Simulation summary

In-Zn-O in the amorphous phase (In:Zn at. ratio 1:2), Zn atom (with a share of the trapped electrons; neighbours O at 1.93 and 2.00 Å; nearest metal Zn at 2.55 Å; 1.6 Å from the defect) at an O vacancy holding one H (charge -1; as H on metal; the missing O was bonded to 4 Zn; nearest metals Zn at 1.6 Å, Zn at 1.6 Å, Zn at 1.8 Å, Zn at 2.1 Å and Zn at 3.3 Å); r2SCAN (remark: a learned potential made the glass; it may ionize in a larger cell; metals trap two of the electrons, and in HSE06 such forms are almost never as stable as charge +1); s-electron gain inside the atomic sphere vs. the same atom with no defect 0.09
In-Ga-O in the amorphous phase (In:Ga at. ratio 1:5), In atom (with a share of the trapped electrons; neighbours O at 2.14, 2.20 and 2.22 Å; nearest metal Ga at 2.70 Å; 2.21 Å from the defect) at an O vacancy holding one H (charge -1; as H on metal; the missing O was bonded to 1 In and 2 Ga; nearest metals Ga at 1.6 Å, Ga at 2.0 Å, In at 2.2 Å, Ga at 3.3 Å and Ga at 3.3 Å); r2SCAN (remark: a learned potential made the glass; metals trap two of the electrons, and in HSE06 such forms are almost never as stable as charge +1); s-electron gain inside the atomic sphere vs. the same atom with no defect 0.21